Crystal & Space group & Case & Method & Result \\
\hline
HfNi₂ZnAl₄ & I4/mmm, #139 & neutral nickel on the zinc site (NiZn), 32-atom simulation cell & HSEsol & N(E) within ~0.4 eV of EF 0.307 states/eV per atom \\
Ba₂AgB₂O₆ & C2/m, #12 & neutral silver vacancy (VAg), 66-atom simulation cell & DFT-HSE06 & N(E) within ~0.4 eV of EF 0.089 states/eV per atom \\
Y4SiPTe2 & P2/m & neutral P-on-Si antisite, 32-atom cell & HISS & N(E) within ~0.4 eV of EF 0.264 states/eV per atom \\
YRu₂Ga₂B & P4/mmm, #123 & neutral gallium vacancy (VGa), 24-atom simulation cell & OFR2 & N(E) within ~0.4 eV of EF 0.441 states/eV per atom \\
Pd5Sn & Cmmm & - & rev-vdW-DF2 & N(E) within ~0.4 eV of EF 0.761 states/eV per atom \\
Ta₂CrRu & Fm3̄m, #225 & - & LDA (VWN) & N(E) within ~0.4 eV of EF 0.453 states/eV per atom \\
Hf3Ge2 & P4/mbm & Ir substituting for Ge, 1 in 12 & r2SCAN+SOC & N(E) within ~0.4 eV of EF 0.628 states/eV per atom \\
BaLaAl₂O₆ & Fm3̄m, #225 & - & DFT-PBEsol & N(E) within ~0.4 eV of EF 0.623 states/eV per atom \\
Ba₂Au₃Sn₄As & P4̄m2, #115 & neutral barium vacancy (VBa), 30-atom simulation cell & r2SCAN+SOC & N(E) within ~0.4 eV of EF 0.420 states/eV per atom \\
ZrRu₂Ge₂ & I4/mmm, #139 & - & DFT-PBEsol & N(E) within ~0.4 eV of EF 0.512 states/eV per atom; Voigt–Reuss–Hill shear modulus 57.25 GPa; VRH-averaged elastic modulus E 155.6 GPa; elastic stiffness constant C11 242.4 GPa; elastic stiffness constant C12 146.5 GPa; elastic stiffness constant C13 149.1 GPa \\
Pd₃Cu₁₃ & Amm2, #38 & neutral boron in an interstitial position (Bᵢ), 32-atom simulation cell & r2SCAN+rVV10 & N(E) within ~0.4 eV of EF 0.277 states/eV per atom \\
MgNi₂O₄ & Cmcm, #63 & neutral nickel vacancy (VNi), 42-atom simulation cell & DFT-PBEsol & N(E) within ~0.4 eV of EF 0.431 states/eV per atom; near-EF spin polarization -0.21 %; cell spin magnetic moment 7.735 μ_B; highest spin moment of any atom 0.739 μ_B \\